Simulation summary

Compound	Space group	Case	Theory	Result
RhCr	P4/mmm	Co substituting for Rh, 1/16 substitution	LDA	DOS within ~0.4 eV of E_F 1.078 states/eV per atom
ZnPdLaGe₂	I4̄m2	neutral Ge vacancy defect, 25-atom supercell	rev-vdW-DF2	DOS within ~0.4 eV of E_F 0.378 states/eV per atom
BiMg₁₅	P6̄m2	neutral Mg vacancy defect (site 4 of 5), 32-atom supercell	r²SCAN	DOS within ~0.4 eV of E_F 0.409 states/eV per atom
L12 Pd₃Fe	-	Zr substituting for Pd, 1/24 substitution	r²SCAN	DOS within ~0.4 eV of E_F 0.704 states/eV per atom; spin polarization ratio near the Fermi energy -47.52 %; total spin magnetic moment of the cell 33.37 μ_B; max. atomic spin moment m_s 3.596 μ_B
Pt₃TeS₂Se₃	P3m1	neutral Se interstitial, 36-atom supercell	optB88-vdW	DOS within ~0.4 eV of E_F 0.251 states/eV per atom
AuSrP	P6̄m2	Ag substituting for Au, with 12.5% silver	LAK	DOS within ~0.4 eV of E_F 0.189 states/eV per atom
Ga₆In₂N₇Sb	Pm	neutral In interstitial, 32-atom supercell	GGA-PBEsol	DOS within ~0.4 eV of E_F 0.097 states/eV per atom
La5SnTe4	I4/m	-	GGA-PBEsol	DOS within ~0.4 eV of E_F 0.568 states/eV per atom
Ni₃TiSi₈	R3̄m	Co substituting for Ni (site 2 of 2), 1/12 substitution	HISS	DOS within ~0.4 eV of E_F 0.218 states/eV per atom
Ge₇Si₄C	Cm	-	HSE	DOS within ~0.4 eV of E_F 0.039 states/eV per atom
Zr₄N₃	P1̄	Hf substituting for Zr (5-fold site), 1/16 substitution	optPBE-vdW	DOS within ~0.4 eV of E_F 0.388 states/eV per atom
Sn₄Au₃Sr₂Ge	C222	Pt substituting for Au (5-fold site), 1/9 substitution	r²SCAN+SOC	DOS within ~0.4 eV of E_F 0.326 states/eV per atom
AgSc₆Te₂	P6̄2m	neutral Ag antisite on the Te site, 27-atom supercell	r²SCAN+SOC	DOS within ~0.4 eV of E_F 1.126 states/eV per atom
MoAs	P-6m2	-	HSE	DOS within ~0.4 eV of E_F 0.345 states/eV per atom
Cu7Sn	Fm-3m	Bi substituting for Sn, 1 in 4	r²SCAN+SOC	DOS within ~0.4 eV of E_F 0.295 states/eV per atom
SrRhPdP2	I-4m2	Zn substituting for Pd, 1 in 5	r²SCAN+SOC	DOS within ~0.4 eV of E_F 0.536 states/eV per atom
Nb₄Ba₅LiO₁₅	R3̄m	W substituting for Nb (3-fold site), 1/4 substitution	r²SCAN	DOS within ~0.4 eV of E_F 0.166 states/eV per atom
RhCoMg₂Si	Pmc2₁	-	OFR2	DOS within ~0.4 eV of E_F 0.499 states/eV per atom
Pt₇Mo	I4/mmm	neutral Pt vacancy defect (next to 12 Pt), 40-atom supercell	GGA-PBEsol	DOS within ~0.4 eV of E_F 1.141 states/eV per atom
Ga₄CoRuSc₃	P3	Cd substituting for Ga (4-fold site), 1/12 substitution	GGA-PBEsol	DOS within ~0.4 eV of E_F 0.578 states/eV per atom
Rh3CuAl4	Pmmm	-	r²SCAN	DOS within ~0.4 eV of E_F 0.346 states/eV per atom
Al₃Rh	P4₂/mnm	Fe substituting for Rh, 1/8 substitution	LDA	DOS within ~0.4 eV of E_F 0.271 states/eV per atom
ZrRuAl	P31m	-	r²SCAN	DOS within ~0.4 eV of E_F 0.649 states/eV per atom
Zr5P2Se4	C2/m	Pb substituting for Zr (site 1 of 3), 1 in 15	r²SCAN+D3(BJ)	DOS within ~0.4 eV of E_F 0.418 states/eV per atom
ScIn2Hf4N7	C2/m	neutral Hf vacancy (site 1 of 2), 28-atom cell	GGA-PBEsol	DOS within ~0.4 eV of E_F 0.177 states/eV per atom
AuLaAs	P6₃/mmc	Sn substituting for As, 1/8 substitution	r²SCAN+SOC	DOS within ~0.4 eV of E_F 0.602 states/eV per atom
AuSb	Pnma	-	r²SCAN-L	DOS within ~0.4 eV of E_F 0.390 states/eV per atom
Ru₂SrSiP	I4mm	neutral Sr vacancy defect, 25-atom supercell	r²SCAN	DOS within ~0.4 eV of E_F 0.458 states/eV per atom
epsilon1-Cu₃Ge	Pmmn	-	GGA-PBEsol	DOS within ~0.4 eV of E_F 0.261 states/eV per atom
Ba₁₀As₃P₃	Amm2	-	GGA-PBEsol	DOS within ~0.4 eV of E_F 0.424 states/eV per atom
ZrSc₄O	P1̄	neutral Sc vacancy defect (14-fold site), 36-atom supercell	GGA-PBEsol	DOS within ~0.4 eV of E_F 1.146 states/eV per atom
SnGaHf₄N₂	P6̄m2	neutral Hf antisite on the Ga site, 32-atom supercell	GGA-PBEsol	DOS within ~0.4 eV of E_F 0.409 states/eV per atom